DFT results

compound  symmetry  method  net magnetic moment μ [μB/atom]
CaB₂C₆  #65  r²SCAN  0.0